{"formula": "Nb6RhAu (100)", "sg": "Pm-3", "xc": "the study of adsorption in HSE06 (starting from r2SCAN's structures)", "hybrid-DFT (HSE06) adsorption energy for *O [eV]": -2.117}
{"formula": "Ca2ZnAs2 (011)", "sg": "Cmc21", "xc": "r²SCAN", "remark": "may be polar", "surface energy γ [J/m²]": 0.83}